## SiO2 [C2221], (110) slab, 4.4 Å thick film
non-SCC DFTB (tight binding) results
surface energy: 0.71 J/m2
measured: SiO2 (phase not stated): mean surface energy 0.307 J/m² (silica)

## AgCoAlO3 [Imm2]
CHGNet 0.3.0 (machine-learned potential) results
remark: not the ground state
bulk modulus: 106 GPa

## chalcopyrite GaCuTe2, (110) slab, 4.2 Å thick film
PBEsol results
ionization potential: 5.03 eV

## NiCoGeSi [P21]
SevenNet-l3i5 (machine-learned potential) results
volume: 11.9 Å³/atom

## 4H-SiC, gallium replacing silicon (site 1 of 2), 1 out of 16
r2SCAN results
substitution energy: 2.56 eV

## Al2GaInY2N6 [P1]
HSEsol results
computed widest gap near the Fermi level: 3.377 eV
computed gap between filled and empty levels: 3.377 eV

## WTeSe [Pm], sheet, 3 layers
LDA results
remark: doubtful
density of states within about 0.2 eV of the Fermi level: 0.184 states/eV per atom

## Al10GaInAs12 [Amm2]
PBEsol results
volume: 23.2 Å³/atom